Calculated properties

We ran r²SCAN+SOC on a ZrAsS(100) slab (space group Immm) (film thickness 5.4 Å) (remark: doubtful) and found that its near-Fermi-level density of states (DOS, window half-width ≈ 0.2 eV) is 0.349 states/eV per atom. We ran HSE06 hybrid DFT on neutral interstitial Cu in CuSbSnS4 (space group Imma) (supercell size: 28 atoms) and found that its near-Fermi-level density of states (DOS, window half-width ≈ 0.4 eV) is 0.141 states/eV per atom. We ran DFT-LDA on a FeRh2Al3(101) slab (space group P4/mmm) (film thickness 8.3 Å) and found that its net spin moment is 0.15 μB/atom. We ran GGA-PBEsol on ZrIrP (space group Pnma) and found that its ΘD (elastic) is 428.8 K. We ran r²SCAN+D3(BJ) on a two-dimensional crystal of ZrSnTe4 (space group Cmc2_1) (layer count 1) and found that its E_form is -0.55 eV atom⁻¹. When the (100) surface of Nb2WTiO8 (space group Cmmm) (6.8 Å film) is calculated with GGA-PBEsol, the workfunction is 4.17 eV. When Zn substituting for Cu (site 1 of 2) in Cu3SbS4 (space group Pmn21) (1 in 12) is calculated with PET-OMat-S (machine-learned potential), the substitution energy is -0.65 eV. We ran GGA-PBEsol on a Sc2Co2Zn(100) slab (space group Immm) (film thickness 11.8 Å) and found that its workfunction is 3.86 eV.